Q: What does r2SCAN give for La<sub>4</sub>Ga<sub>3</sub>Ge in #25 (remark: the magnetic order is undecided)?
A: The net magnetization is 0.18 μ_B/atom.

Task: estimate the r2SCAN result for Pd<sub>6</sub>Au<sub>5</sub>As in #65.
Answer: mean atomic volume 16.4 Å3/atom

Q: What does r²SCAN+rVV10 give for BeTe(110) covered by Pd<sub>3</sub>B(001) (remark: this method failed a lab check: work of separation)?
A: The work of interfacial separation is 1.46 J m-2.

Task: estimate the r²SCAN+rVV10 with HSE06 band edges result for a NaLuS<sub>2</sub>(10-11)/NaHF<sub>2</sub>(01-12) heterostructure, coincidence cell 2.
Answer: barrier height for holes going from the film to the substrate 5.05 eV and barrier height for electrons going from the substrate to the film -1.11 eV

Task: estimate the HSE06 with r²SCAN's spin-orbit shift result for 1L-GaSe/1L-In2Se3-tet.
Answer: calculated bandgap of the bottom layer 1.50 eV and calculated bandgap of the top layer 2.98 eV

Task: estimate the r2SCAN result for Ni<sub>6</sub>GaTe<sub>2</sub> in #107.
Answer: mean atomic volume 14.4 Å3/atom

Q: What does r²SCAN+rVV10 give for Cu<sub>2</sub>ZnGeTe<sub>4</sub>(001) covered by WB(112)?
A: The smallest cross-interface atomic separation is 2.06 angstrom and the interface dipole Δ is -0.328 eV.

Task: estimate the r²SCAN+rVV10 result for KErS<sub>2</sub>(0001) covered by TlErS<sub>2</sub>(0001).
Answer: work of interfacial separation 1.05 J m-2, smallest cross-interface atomic separation 3.18 angstrom and interface dipole Δ 3.11 eV